DFT results

chlorine interstitial defect in a-Ga-Zn-O, Ga/Zn = 1/5, at a site where it rests at charge -1 as a chloride ion, with Cl bonded to Zn at 2.35 Å, Zn at 2.47 Å, Fermi level at the conduction band minimum, against ½Cl2 by r²SCAN (remark: a learned potential made the glass; not checked against measurements; one site in one model; includes a lasting rearrangement of the glass) → energy of formation for charge state -1 -1.01 eV
Mo(110)/amorphous Al2O3/Mo(110) with an excess of 6.2 O atoms nm⁻², O atom (bonded to 3 Al at 1.76 to 1.94 Å; 2.7 Å from the defect's centre; 3.6 Å into the amorphous Al2O3 from the electrode's outer plane) at interstitial Cl (2.2 Å into the amorphous Al2O3 from the electrode's outer plane) in a stack by r²SCAN ΔSCF (remark: atoms' shifts narrowly missed their lab check; one small model of the interface; the stack has a lower, rebuilt form; includes a wider rearrangement of the stack; the oxide's binding energies are probably too high) → O 1s BE (vs. EF, calibrated to one measured line) 531.38 eV
amorphous In-Zn oxide (In:Zn = 5:1), O atom (bonded to 2 In and 1 Zn at 1.92 to 2.21 Å), defect-free, quenched sample 6 by HSE06 on r²SCAN geometries (remark: such values missed their lab check; a learned potential made the glass) → C_Q (e²qQ/h) of ¹⁷O 2.10 MHz
one Zn_Si substitutional defect in the outermost atomic plane of the C49-TiSi2(021) surface with Si termination, axes a < c < b by r²SCAN+rVV10 on rescaled rev-vdW-DF2 geometries (remark: the same calculation in rev-vdW-DF2 missed its lab check on pure metals; the real surface would probably be partly covered by its own adatoms; metastable, as the impurity lies lower away from the site) → Zn_Si defect formation energy with chemical potentials from solid Zn and solid Si 0.48 eV, segregation energy E_seg with respect to the same type of site at a depth of 5.4 Å (negative if this site is favoured) -0.04 eV
clean (11-20) AlN, neutral Zn atom on Al's site, 1.07 nm² cell by HSE06-D3(BJ)//r²SCAN+rVV10 (remark: its electronic state is in doubt; its k-points omit Γ, so the gap may be too wide) → calculated gap of the thin slab with its surface states (with Zn in the fourth atomic layer) 0.85 eV, highest occupied level of the slab (with Zn in the fourth atomic layer, relative to vacuum) -6.13 eV, lowest unoccupied level of the slab (with Zn in the fourth atomic layer, relative to vacuum) -5.28 eV, calculated gap of the thin slab with its surface states (with Zn in the fifth atomic layer) 0.87 eV, highest occupied level of the slab (with Zn in the fifth atomic layer, relative to vacuum) -6.56 eV, lowest unoccupied level of the slab (with Zn in the fifth atomic layer, relative to vacuum) -5.69 eV
the aqueous cleavage of the Si-N bond of Si(OPO(OH)2)(OH)2-NHSiH3 (a cluster model of nitride in phosphoric acid) by two HF, 3 further explicit waters, etchant at 1 mol/L, its parts already together, associative path by ωB97M-V/SMD//B3LYP-D4 (remark: this method missed its lab check; ωB97M-V's Si-N barriers are far below those from measured etch rates) → in vacuo electronic energy contribution to the free energy of activation at 25 °C 10.8 kJ/mol, implicit-solvent correction to the activation free energy at 25 °C 9.5 kJ/mol, zero-point energy contribution to the Gibbs free energy of activation at 25 °C 5.3 kJ/mol, thermal enthalpy part of the Gibbs energy barrier at 25 °C -2.3 kJ/mol, entropic component of the activation free energy (−TΔS, 25 °C) 6.1 kJ/mol
the reaction RuOF4* → RuF4* + O* on Ru(0001) precovered with 15.7 Zn per nm², 1.02 nm² cell by harmonic transition-state theory on rev-vdW-DF2 (remark: this method missed its lab check on clean surfaces' barriers; the barrier may be far too high, as the path may not begin at the reactant's lowest pose; may be too fast, as any rise to the separated fragments isn't counted) → log10 of the reaction probability per gas-surface collision at 300 °C 0.0
α-cristobalite SiO2(101) with 4.9 single silanols per nm², loss peak (mostly the O-H stretch of weakly hydrogen-bonded OH bonded to Si) in the infrared difference spectrum (after less before, reacting groups only, field normal to the surface, 20 cm-1 line width) of the step Zr-O-H* + HfCl4 → Zr-O-HfCl3* + HCl (earlier: ZrCl4 binds at O-H and loses Cl as HCl, then H2O replaces the grafted group's Cl with OH, releasing HCl (three times)), 1.6 nm² cell by r²SCAN+rVV10 (remark: not checked against measurements; the product may have lower forms) → integrated IR intensity of a single line as high as the loss peak, per cell 3.8 km/mol
am-HfO2 with a surface F concentration of 6.7 at./nm², C atom (bonded to H and 3 F) of intact adsorbed CHF3, coverage 0.84 per nm² by r²SCAN ΔSCF on r²SCAN+rVV10 geometries (remark: not checked against measurements; one small patch, and a learned potential made the glass; the surface is metastable, as it has a lower form; less sure, as electrons probably drifted into a level that the hole pulls down) → shift in carbon 1s binding energy from that of carbon bonded to H and 3 F in CHF3 vapour -0.53 eV, final-state (screening) contribution to the C 1s binding-energy shift relative to C bonded to H and 3 F in gaseous CHF3 -1.56 eV
GaSb(110) at zero adsorbate coverage, etch step (*F)2GaF2 → the surface without it + GaF3(g) (GaF3 leaving; once the site has reacted with 3 F2), 1.58 nm² cell by rev-vdW-DF2//r²SCAN+rVV10 (remark: not checked against measurements; other bonds change too; the products lie above the transition state; the saddle covers only part of the step) → activation energy 0.41 eV, effective barrier including desorption, defined as the largest rise from any state to a later state 1.62 eV
InGaZnO4 in the amorphous phase, Ga atom (bonded to 4 O; 3.89 Å from the defect) at an O vacancy (charge +2; the missing O was bonded to 1 In and 2 Zn; nearest metals Zn at 2.0 Å, In at 2.2 Å, Zn at 2.4 Å, Ga at 2.7 Å and Ga at 2.7 Å) by HSE06 on r²SCAN geometries (remark: such values missed their lab check; a learned potential made the glass) → ⁷¹Ga QCC (C_Q) 9.8 MHz
otherwise H-covered diamond(001)-2×1, reaction CH3* + H* → CH4(g) (recombinative desorption) at the two atoms of one dimer (C-CH3 and C-H), 1.01 nm² cell by HSE06-D3(BJ)//r²SCAN+rVV10 (remark: not checked against measurements) → ΔE to the non-interacting products (reaction energy) 3.14 eV, reaction energy ΔE before by-product desorption, products adsorbed 2.99 eV, desorption energy E_des (gaseous product) 0.15 eV